Simulation summary

## Mo(110) surface with a 1/2 ML (2×1) oxygen overlayer in threefold sites, surface Mo atom (bonded to O and 10 Mo, and to Cl of the adsorbate; 1.1 Å below the adsorbate-free surface's top heavy atom; one of 3 alike) beside intact adsorbed TiCl4, θ = 0.89 nm⁻²
r2SCAN on r2SCAN+rVV10 geometries results
remark: partly dissociated, with a bond stretched by over 18%; at best metastable, as a reacted form is lower
ground-state Bader charge of Mo: 0.43 e
Bader charge on core-ionised Mo, counting the hole's positive charge: 0.00 e
initial-state Mo 3d5/2 CLS range over like atoms (max − min): 0.17 eV

## SiO2(101) (α-cristobalite, single SiOH: 4.9 nm⁻²), Mo atom (in Cl2HMoO2; bonded to 2 O and 2 Cl, and to O of the surface) of the adsorbed product of the step O-MoOCl3* + H2O → O-MoOCl2(OH)* + HCl (earlier: MoOCl4 binds at O-H and loses Cl as HCl), θ = 0.61 nm⁻²
r2SCAN on r2SCAN+rVV10 geometries results
remark: the product may have lower forms
ground-state Bader charge of Mo: 2.64 e